Computed values

Within DFT-LDA, the Hg2ZnS2Se (11-20) surface in P3m1, No. 156 (t_film = 4.2 Å) (remark: doubtful: it includes the strain energy of another functional's geometry) is found to have a surface energy per unit area of 0.3 J m-2. the GeSiO4 (001) surface in P2_1, No. 4 (t_film = 14.1 Å) was studied in DFT (PBE) (remark: doubtful: it includes the strain energy of another functional's geometry), where its surface energy per unit area equals 1.5 J m-2. Within DFT (PBEsol), the rock-salt lutetium monosulfide (110) surface (t_film = 11.3 Å) is found to have a surface energy per unit area of 1.2 J m-2. the cubic barium fluoride (111) surface in Fm-3m, No. 225 (t_film = 18.0 Å) was studied in r2SCAN meta-GGA (remark: doubtful: it includes the strain energy of another functional's geometry), where its surface energy per unit area equals 0.4 J m-2. Experimentally, it has a surface energy of 0.28 J/m² ((111) face, extrapolated to 0 K, cleavage or contact angle). The (001) surface of monoclinic LaTaO4 in P21/c (7.6 Å film) was studied in PET-OMat-S (machine-learned potential), where its surface energy per unit area equals 0.8 J m-2. The (100) surface of Fe2CoNi in Imm2 (3.7 Å film) was studied in r2SCAN meta-GGA (remark: doubtful: it includes the strain energy of another functional's geometry), where its surface energy per unit area equals 2.2 J m-2. the TiNbO4 (100) surface in Cmmm, No. 65 (t_film = 6.7 Å) was studied in r2SCAN meta-GGA (remark: doubtful: it includes the strain energy of another functional's geometry), where its surface energy per unit area equals 0.7 J m-2. Within MACE-MPA-0 (machine-learned potential), the (110) surface of LiPd2Sb in Fm-3m (6.8 Å film) is found to have a surface energy per unit area of 0.7 J m-2. Within r2SCAN meta-GGA, the antifluorite lithium selenide (110) surface (t_film = 12.8 Å) is found to have a surface energy per unit area of 0.5 J m-2. the LiBGeO4 (100) surface in I-4, No. 82 (t_film = 11.3 Å) was studied in r2SCAN meta-GGA, where its surface energy per unit area equals 1.7 J m-2. the tantalum phosphide (110) surface in I4_1md, No. 109 (t_film = 5.9 Å) was studied in DFT (PBEsol), where its surface energy per unit area equals 2.6 J m-2. Within DFT (PBE), the (0001) surface of 4H-Ag in P63/mmc (7.3 Å film) is found to have a surface energy per unit area of 0.7 J m-2. Measurements on Ag (Fm-3m) find a mean surface energy of 1.14 J/m² (crystal-vapour). the TiNbSi4 (010) surface in Amm2, No. 38 (t_film = 7.0 Å) was studied in DFT (PBE) (remark: doubtful: it includes the strain energy of another functional's geometry), where its surface energy per unit area equals 1.8 J m-2. Within PBE+D3(BJ), the (010) surface of Hg3Se2Te in Imm2 (20.4 Å film) (remark: doubtful: it includes the strain energy of another functional's geometry) is found to have a surface energy per unit area of 0.4 J m-2. the TaVRu2 (110) surface in P4/mmm, No. 123 (t_film = 8.3 Å) was studied in DFT (PBEsol), where its surface energy per unit area equals 2.9 J m-2. Within DFT (PBE), the (010) surface of WMoGe2Si2 in Amm2 (4.6 Å film) is found to have a surface energy per unit area of 1.8 J m-2. Within DFT (PBE), the (10-10) surface of HfTiN2 in P-3m1 (7.9 Å film) (remark: doubtful: it includes the strain energy of another functional's geometry) is found to have a surface energy per unit area of 1.6 J m-2. Within PET-OMat-S (machine-learned potential), the cubic gallium arsenide (110) surface (t_film = 4.1 Å) is found to have a surface energy per unit area of 0.4 J m-2. Measurements on it find a surface energy of 0.86 J/m² (zinc-blende, (110) face). Within DFT (PBEsol), the (001) surface of C49 TiSi2 in Cmcm (8.9 Å film) is found to have a surface energy per unit area of 1.8 J m-2. the tantalum diphosphide (100) surface in C2/m, No. 12 (t_film = 7.7 Å) was studied in DFT (PBEsol), where its surface energy per unit area equals 2.6 J m-2. Within PET-OMat-S (machine-learned potential), the TiReSi (10-10) surface in P-62m, No. 189 (t_film = 19.5 Å) is found to have a surface energy per unit area of 2.6 J m-2. the hexagonal CaLi2 (10-10) surface (t_film = 10.6 Å) was studied in PET-MAD-S 1.6 (machine-learned potential), where its surface energy per unit area equals 0.5 J m-2. Within EAM (force field), the Fe4Ni (001) surface in I4/mmm, No. 139 (t_film = 21.3 Å) is found to have a surface energy per unit area of 1.7 J m-2. Within PBEsol+D3(BJ), the rutile germania (100) surface (t_film = 9.0 Å) (remark: doubtful: it includes the strain energy of another functional's geometry) is found to have a surface energy per unit area of 1.4 J m-2.